First-principles data

clean (010) face of orthorhombic NiSi (Pnma, shortest axis b), surface Ni atom (bonded to 4 Si, and to Hf of the adsorbate; 0.1 Å below the adsorbate-free surface's top heavy atom) beside intact adsorbed Hf(NMe2)4, 0.44 nm⁻² coverage by r²SCAN on r²SCAN+rVV10 geometries (remark: the thin slab distorts; the surface is metastable, as it has a lower form; partly dissociated, with a bond stretched by over 18%) → ground-state Bader charge of Ni -0.69 e, Bader charge on core-ionised Ni, counting the hole's positive charge -0.28 e
cubic In2O3 (space group Ia-3) in which Se replaces 1.04% of the O atoms (4.8×10²⁰ cm⁻³), regularly spaced neutral dopants, constrained to the pristine r2SCAN cell, no SO coupling by TASK on r²SCAN geometries (remark: not checked against measurements) → calculated Ē(Se p, gap) − E_V 0.49 eV, calculated minimum energy of the Se p in-gap band above the VBM 0.19 eV, calculated top of the Se p impurity level in the band gap, relative to the valence band maximum 0.75 eV, fractional occupation of the Se p impurity level within the gap 100 %, selenium share of the selenium p level in the band gap 27 %
intermediate in the aqueous cleavage of the Si-O bond of SiH(CH3)2-OSiH3 (a cluster model of a silylated oxide or low-k film) by HF2⁻, 3 further explicit waters, etchant at 1 mol/L, associative path; at this point: adduct by B3LYP-D4/C-PCM → Si–O_LG distance (LG: leaving group) 1.996 angstrom, Si-F bond length (entering group) 1.792 angstrom, angle θ between the newly formed bond and the bond to the leaving group (LG) 173 degrees
zinc-blende boron nitride, substitutional Ni on the B site, spin magnetic moments of 2 and 1 μB in charge states -1 and -2, respectively by r²SCAN (remark: this method missed its lab check) → charge-state transition level (-/2-) referenced to the VBM 4.44 eV, charge-state transition level (-/2-) under the CBM 0.56 eV
clean Cu(111) surface, N atom (bonded to 2 C and Hf, and to Cu of the surface; one of 2 alike) of intact adsorbed Hf(NEtMe)4, 0.67 nm⁻² coverage by r²SCAN on r²SCAN+rVV10 geometries → ground-state Bader charge of N -1.25 e, Bader charge on core-ionised N, counting the hole's positive charge -1.20 e, adsorbate's uptake of Bader electrons in response to core ionisation (overstates the charge transfer) 0.50
decomposition of Si3H8* to SiH3SiH2* + SiH3* on CO-covered Co/Si-terminated CoSi(100) at 3.4 CO/nm², in-plane cell area 1.17 nm² by harmonic transition-state theory on rev-vdW-DF2 (remark: this method missed its lab check on clean surfaces' barriers; it may split as it lands; the barrier may be too low, as DFT didn't follow the whole path) → log10(k_1/s⁻¹), forward step, T = 200 °C 6.5, log10(k_1/s⁻¹), forward step, T = 300 °C 7.7, log10(k_1/s⁻¹), forward step, T = 400 °C 8.5
P substituting for Si at the coincidence interface of tetragonal WSi2(110) with Si-terminated 3C-SiC(111), one solute atom per 0.71 nm², matched at 4:9 surface cells, rotated by 0.2°, SiC strained by -1.7% and -2.5% by r²SCAN (remark: this method missed its lab check; an idealized interface, with no sites tried inside the SiC) → free-surface minus interface segregation energy per solute atom (Rice-Wang, negative = embrittling), with the solute on the WSi2 fracture surface 0.51 eV, W_sep(segregated) − W_sep(clean) per unit area, solute on the WSi2 fracture surface 0.12 J/m^2
amorphous gallium zinc oxide with an atomic Ga:Zn ratio of 1:2, Ga atom (bonded to 4 O at 1.83 to 1.87 Å), pristine, quenched model 7 by LAK on r²SCAN geometries (remark: such values missed their lab check; a learned potential made the glass) → nuclear quadrupole coupling constant C_Q of ⁷¹Ga -7.2 MHz
Si(100)-(2×1), with one Cl on each dimer atom, F atom (bonded to Si of the surface; 1.4 Å below the adsorbate-free surface's top heavy atom) of reacted SF4 (split into F2S (with no bond to the surface) and 2 × F (on Si)), coverage 0.85 per nm² by HSE06 ΔSCF on r²SCAN+rVV10 geometries (remark: its lab check passed, but had no case like this; other products may be lower) → F 1s binding energy (referenced to the vacuum level of the adsorbate-free surface, calibrated to one measured line) 691.52 eV
(O2)_i in amorphous In–Ga–Zn–O (In:Ga:Zn = 4:2:3), at a site beside a void where it rests at charge 0 as a triplet O2 molecule, with O bonded to Zn at 2.32 Å, Zn at 2.37 Å, and O bonded to Zn at 2.23 Å by HSE (remark: a learned potential made the glass; not checked against measurements, and a related check on crystals missed; one site in one model; includes a lasting rearrangement of the glass) → charge-state transition level (-/2-) under the CBM 0.25 eV
HF adsorbed on Ru(0001) already carrying 13.8 O adatoms per square nanometre, in-plane cell area 1.02 nm² by rev-vdW-DF2 → F–H bond distance in the adsorbate 0.94 angstrom
platinum [Fm-3m, No. 225], free-standing (111) nanofilm (thickness 1.13 nm), thickness: 5 atomic layers, top-side adsorbate: ordered O at 7.5 atoms/nm², temperature: 300 K, transport direction: [10-1] by r²SCAN on rescaled PBEsol geometries (remark: not checked against measurements) → Sharvin conductance per width G_Sh/W at a Fermi-level offset of -0.2 eV 18.7 G₀/nm, Sharvin conductance per width G_Sh/W at a Fermi-level offset of -0.1 eV 17.9 G₀/nm, Sharvin conductance per width G_Sh/W at a Fermi-level offset of +0.1 eV 14.6 G₀/nm, Sharvin conductance per width G_Sh/W at a Fermi-level offset of +0.2 eV 13.7 G₀/nm
a-MgAl2O4, one He atom, at one cell's bottleneck, in a ring of 4 Al and 4 O atoms, centred 1.67 Å from the nearest atom of the undisturbed glass, closest contact He to Al 2.00 Å by r²SCAN+rVV10 (remark: not checked against measurements; a learned potential made the glass; bonds of the glass change) → permeation barrier (highest point on the lowest-barrier path through the glass, relative to the free gas) 1.68 eV, diffusion activation energy E_D (maximum along the most favourable pathway through the glass, measured from the most stable site) 1.45 eV, ZPE correction to the activation energy of permeation 0.09 eV
cobalt metal [Fm-3m, No. 225], Cu_Co-C_i pair, 108-site cell, d_pair = 3.04 Å, 3 host neighbors in common, CN(C–Co) = 6 by r²SCAN → minimum C-Co distance 1.86 angstrom
amorphous gallium zinc oxide with an atomic Ga:Zn ratio of 2:1, O atom (neighbours Zn at 1.95 Å (which has 4 O), Ga at 2.02 Å (4 O), Zn at 2.05 Å (4 O), Zn at 2.12 Å (4 O); 3.97 Å from the defect) at an O vacancy (charge +2; the missing O was bonded to 3 Ga; nearest metals Ga at 2.5 Å, Ga at 3.3 Å, Zn at 3.3 Å, Zn at 3.4 Å and Ga at 3.5 Å), convolved with a 1 eV broadening function, energies calibrated on the observed peak of ZnO by r²SCAN with a full core hole (remark: such values missed their lab check; a learned potential made the glass; includes a lasting rearrangement of the glass) → onset energy of the oxygen K-edge NEXAFS spectrum at the 0.25 Mb level 532.32 eV, intensity-weighted mean energy of the O K-edge absorption (528–548 eV) 538.47 eV, oxygen K-edge absorption peak energy (1st of 2 peaks) 533.9 eV, energy of the 2nd of 2 peaks in the O K-edge XANES 539.9 eV
hexagonal lanthanum sesquioxide, complex of substitutional N on the O site and an O vacancy, charge 0, spin 1/2, on the O site with 6 La at a mean 2.73 Å and the O site with 4 La at a mean 2.39 Å, about Cs symmetry, nucleus: La with 6 O at 2.30 to 2.71 Å, 3.91 Å from the atom with the most spin, mean of 2 alike by DD-PBE0 on HSE06 geometries → spin density integrated over the atom's Voronoi cell 0.130 electrons
4H-SiC(000-1) with one H on each top C atom, after adsorbing 24.4 O per nm², removal of one surface atom as CO2(g), surface area of 0.98 nm² per cell by r²SCAN+rVV10 (remark: not checked against measurements; a rebuilt layer, which a real surface needn't reach; an upper bound; on the hexagonally stacked one of this polytype's two terraces) → minimum removal energy over the sites sampled, any ligands coming from the surface 5.25 eV
the aqueous cleavage of the Si-C bond of Si(OH)2F-CH3 (a cluster model of a low-k organosilicate) by NH2O⁻, 3 further explicit waters, etchant at 1 mol/L, associative path by r²SCAN-D4/SMD//B3LYP-D4 (remark: this method missed its lab check; the change with temperature is unreliable; B3LYP-D4 and ωB97M-V disagree, so the saddle may be misplaced) → lg(k/s⁻¹) per bond from Eyring theory at 80 °C and c(etchant) = 1 mol/L -7.8
interstitial W atom in OSG (SiCOH) with two methyl groups per three Si atoms, averaged over the lowest-energy site in each cell by HSE06 on r²SCAN geometries (remark: not checked against measurements; the glass is a bond-switching model) → charge-state transition level (2+/+) referenced to the VBM 2.06 eV, charge-state transition level (+/0) referenced to the VBM 3.35 eV
amorphous silicon oxycarbide with 9% C and no H (modelled as Si42C10O64), reaction Si-C + H2S → Si-SH + H-C of one molecule with one Si-C bond, at one 1.93 Å bond picked as typical, with the attacked Si bonded to 2 O and 2 C, and the leaving C to 4 Si at angles of 108°, 111° and 127° to the bond by transition-state theory on r²SCAN+rVV10 (remark: not checked against measurements; the glass is a bond-switching model; may be several orders of magnitude too high; rough, as the saddle's unstable mode wasn't resolved; no tunnelling or back reaction) → log10 of the rate constant in s⁻¹ from the pre-reaction complex at 25 °C -48.2, base-10 logarithm of the per-bond reaction rate in s⁻¹ under equilibrium with the gas phase (p = 1 bar, T = 25 °C) -48.5
the gas-phase ligand exchange Sn(CH3)4 + Si(CH3)3(N(CH3)2) → Sn(N(CH3)2)(CH3)3 + Si(CH3)4 by ωB97X-D3(BJ) → ΔS_rxn at 298 K and 1 bar -5.9 J/(mol K), ZPE correction to ΔH_rxn -0.9 kJ/mol
copper dialuminide [I4/mcm, No. 140], substitutional Os on the Cu site by optB86b-vdW on r²SCAN geometries (remark: not checked against measurements) → Os impurity formation energy, referenced to bulk Os and bulk Cu -0.38 eV
m-Hf0.5Zr0.5O2 (space group P21/c) with substitutional La at 6.25% of cation sites and H at 3.12% of anion sites, cell and ions relaxed to zero stress, single Hf15Zr15La2O62H2 SQS cell by r²SCAN+rVV10 → CN_eff(La) 6.6, mean bond length at La sites 2.335 angstrom, CN_eff(Hf) 6.7, mean bond length at Hf sites 2.126 angstrom, CN_eff(Zr) 6.7, mean bond length at Zr sites 2.141 angstrom
amorphous gallium zinc oxide with an atomic Ga:Zn ratio of 1:5, Zn atom (bonded to 4 O; 3.85 Å from the defect) at an O vacancy (charge 0; the missing O was bonded to 1 Ga and 2 Zn; nearest metals Ga at 1.5 Å, Zn at 1.5 Å, Zn at 1.8 Å, Ga at 3.1 Å and Zn at 3.2 Å) by r²SCAN (remark: such values missed their lab check; a learned potential made the glass) → ⁶⁷Zn C_Q 23.9 MHz, η (EFG) 0.82
amorphous In-Zn oxide (In:Zn = 5:1), O atom (bonded to 3 In; 3.43 Å from the defect) at an O vacancy holding one H (charge +1; as H on metal; the missing O was bonded to 3 In; nearest metals In at 2.1 Å, In at 2.3 Å, In at 2.4 Å, Zn at 3.1 Å and In at 3.8 Å) by LAK on r²SCAN geometries (remark: such values missed their lab check; a learned potential made the glass) → electric quadrupole coupling constant C_Q of the O-17 nucleus 3.98 MHz
a shorted capacitor of polar (Pca21) Hf0.5Zr0.5O2 (001) between W(001) electrodes, 8 cation planes thick, ordered alloy, bcc W strained to fit the film, abrupt single-domain model, polarization counted from cubic fluorite by r²SCAN+rVV10 (remark: not checked against measurements; the electrode is strained by up to 5.2%) → out-of-plane electric field in the film (negative when opposite to the polarization) 1.7 MV/cm
gold [Fm-3m, No. 225], neutral single vacancy by RPBE on r²SCAN geometries (remark: not checked against measurements) → formation energy E_f 0.29 eV
Al7BN8 [Cm, No. 8], Si interstitial, ordered alloy by HSE (remark: a lower state may be missing; the guest may have taken a host atom's site; the host's gap may be too narrow; not converged with the cell's size; this method missed its lab check) → charge-state transition level (4+/2+) referenced to the VBM 2.05 eV, charge-state transition level (4+/2+) under the CBM 3.00 eV
short-circuited NiSi2(111)/Ga0.67Sc0.33N(0001)/NiSi2(111) capacitor with a wurtzite film and Si-terminated electrodes, thickness 8 cation planes, zigzag-ordered alloy, fluorite-type NiSi2 electrode strained to the film, abrupt single-domain model by HSE06 band edges on the r²SCAN+rVV10 line-up (remark: this method missed its lab check) → electron barrier Φ_e at the interface with negative bound polarization charge 2.14 eV, conduction-band offset from the electrode Fermi level (P toward the interface) 2.10 eV, E_F − E_V at the interface that the polarisation points away from 2.18 eV, hole injection barrier at the electrode to which the polarization points 2.22 eV
the aqueous equilibrium [ReO3(OH)(H2O)] + C4H6O6 ⇌ [ReO3(C4H5O6)(H2O)] + H2O, ligand, in any protonation state: L-tartrate by r²SCAN-D4/SMD//B3LYP-D4 with no outer waters (remark: not checked against measurements, and ωB97M-V/SMD's mean absolute error on binding constants is 9.3 log units) → log10(K_eq) at T = 25 °C -1.1
amorphous InGaZnO_x (In/Ga/Zn molar ratio 1/4/1), O atom (neighbours Ga at 1.81 Å (which has 4 O), Zn at 1.98 Å (4 O), In at 2.08 Å (5 O)), pristine, quenched model 4 by r²SCAN (remark: not checked against measurements; a learned potential made the glass) → initial-state O 1s core-level binding energy shift relative to the O average in the defect-free film -0.09 eV
zinc-blende SiGe [F-43m], Ta on Si's site, an ordered alloy, charge 0, spin 1/2, about D2d symmetry, nucleus: Ge with 4 Si at 2.40 Å, 8.21 Å from the atom with the most spin, mean of 8 alike by DD-PBE0 on HSE06 geometries → spin density integrated over the atom's Voronoi cell 0.001 electrons